InCa (No. 221) / r2SCAN, for the best-conducting or the mean polarisation / energy of the lowest plasmon for the best-conducting or the mean polarisation: 10.64 eV
SnInNi$_{3}$S$_{2}$ (No. 166) / r2SCAN / energy of formation: -0.4 eV per atom
YLuS$_{3}$ (No. 62) / r2SCAN / net moment: 0.0 μB per atom
HgICl (No. 25) / HSE06+D3 / energy of formation: -0.5 eV per atom
Rb$_{2}$SiO$_{3}$ (No. 63) / HSE06 / theoretical band gap: 5.3 eV
PdSiS (No. 29) / HSE06 / theoretical least direct gap: 1.27 eV
Ga$_{12}$NiLu$_{4}$ (No. 229) / PBEsol, quasi-harmonic to first order / mean linear thermal expansion from 300 to 1000 K by PBEsol: 16.5 10⁻⁶/K / mean linear thermal expansion at 300 K by PBEsol: 15.9 10⁻⁶/K / mean Grüneisen parameter at 300 K by PBEsol: 1.79 / thermal pressure coefficient at 300 K by PBEsol: 4.18 MPa/K
LuCs$_{3}$Ge$_{3}$O$_{9}$ (No. 63) / r2SCAN (remark: without LO-TO splitting) / top optical phonon: 901 cm⁻¹